Calculated properties

Formula & Symmetry & Case & Method & Remark & Formation energy E$_{f}$ [eV] \\
\hline
Ra2ZrSnO6 & Fm-3m & neutral Ra-on-Zr antisite, 40-atom cell, from the pure elements & PBEsol & doubtful & 10.85 \\
orthorhombic Rb$_{4}$KF$_{5}$ (rubidium potassium fluoride) & Immm, No. 71 & neutral K self-interstitial, 30-atom cell, from the pure elements & SevenNet-0 (machine-learned potential) & - & -0.39 \\
tetragonal KTaN$_{2}$ (potassium tantalum nitride) & I-42d, No. 122 & neutral missing Ta atom, 32-atom cell, from the pure elements & MACE-MPA-0 (machine-learned potential) & - & 13.09 \\
orthorhombic InCuHfSe$_{3}$ (indium copper hafnium selenide) & Cmcm, No. 63 & neutral In-on-Cu antisite, 36-atom cell, from the pure elements & HSE06 & doubtful: it includes the strain energy of another functional's geometry & 2.55 \\
triclinic Ba$_{5}$Bi$_{2}$P (barium bismuth phosphide) & P-1, No. 2 & neutral missing Ba atom (13-fold site), 32-atom cell, from the pure elements & r²SCAN & - & 0.47 \\
Ca3YNi8 & Cm & neutral Ca vacancy (next to 3 Ca, 12 Ni and 1 Y), 36-atom cell, from the pure elements & SOGGA & doubtful: it includes the strain energy of another functional's geometry & 1.27 \\
monoclinic In$_{4}$GaTe$_{3}$Se$_{2}$ & C2/m, No. 12 & neutral Ga-on-Se antisite, 30-atom cell, from the pure elements & MS-PBEl & doubtful: it includes the strain energy of another functional's geometry & 0.49 \\
Zr4IrGa & P4/mcc & neutral Ga vacancy, 24-atom cell, from the pure elements & PBEsol & - & 2.54 \\
double perovskite Ca2MnWO6 & - & neutral W_Mn, 40-atom supercell, referenced to the pure elements & r²SCAN & not the ground state & 2.64 \\
triclinic Y$_{5}$TeSe$_{5}$ & P-1, No. 2 & neutral missing Y atom (site 2 of 3), 33-atom cell, from the pure elements & HSE06 & doubtful: it includes the strain energy of another functional's geometry & 1.37 \\
PtSnNb$_{2}$S$_{8}$ (platinum tin niobium sulfide) & - & neutral missing S atom (site 1 of 8) in a sheet, 36-atom cell, from the pure elements & PET-MAD-S 1.6 (machine-learned potential) & - & 1.51 \\
Ba3Y2MoO9 & P-3m1 & neutral Y-on-Ba antisite (site 1 of 2), 30-atom cell, from the pure elements & LDA & doubtful: it includes the strain energy of another functional's geometry & 2.00 \\
trigonal intermetallic WMo$_{3}$Fe$_{8}$ & P3m1, No. 156 & neutral missing Fe atom (site 1 of 4), 36-atom cell, from the pure elements & r²SCAN+rVV10 & doubtful: it includes the strain energy of another functional's geometry & 1.85 \\
tetragonal intermetallic SrCa$_{2}$YPt & P4/mmm, No. 123 & neutral missing Sr atom, 30-atom cell, from the pure elements & vdW-DF2 & doubtful: it includes the strain energy of another functional's geometry & 0.74 \\
trigonal Sc$_{3}$Pd$_{2}$Al$_{3}$Si (scandium palladium aluminum silicide) & P31m, No. 157 & neutral Pd-on-Sc antisite, 54-atom cell, from the pure elements & r²SCAN & - & 0.78 \\
orthorhombic MgZn$_{2}$Te$_{3}$ (magnesium zinc telluride) & Cmc2$_{1}$, No. 36 & neutral missing Te atom (site 3 of 3), 24-atom cell, from the pure elements & r²SCAN & - & 3.57 \\
Sn2S3Te & P3m1 & neutral Sn interstitial, 24-atom cell, from the pure elements & r²SCAN+D3(BJ) & - & 0.24 \\
Pt5Zn6 & Immm & neutral O interstitial, 33-atom cell, Zn-rich & MACE-MPA-0 (machine-learned potential) & - & -0.39 \\
hexagonal intermetallic Ni$_{3}$AuIn$_{2}$ & P-6m2, No. 187 & neutral Au-on-In antisite (9-fold site), 36-atom cell, from the pure elements & LDA & doubtful: it includes the strain energy of another functional's geometry & 1.57 \\
orthorhombic Zr$_{4}$CO & Pnc2, No. 30 & neutral missing O atom, 24-atom cell, from the pure elements & LDA & doubtful: it includes the strain energy of another functional's geometry & 6.52 \\
tetragonal Sr$_{2}$NiH$_{5}$ (strontium nickel hydride) & I4mm, No. 107 & neutral Sr self-interstitial, 32-atom cell, from the pure elements & PET-OMat-S (machine-learned potential) & - & 2.10 \\
monoclinic HgZn$_{3}$S$_{3}$Te & Cm, No. 8 & neutral missing Hg atom, 32-atom cell, from the pure elements & MACE-MPA-0 (machine-learned potential) & - & 0.11 \\
tetragonal Fe$_{4}$TiSi$_{3}$ (iron titanium silicide) & P4/mmm, No. 123 & neutral Si-on-Ti antisite, 32-atom cell, from the pure elements & r²SCAN & - & 1.21 \\
orthorhombic La$_{4}$NP$_{2}$Bi & Cmcm, No. 63 & neutral missing P atom, 32-atom cell, from the pure elements & r²SCAN & - & 3.85 \\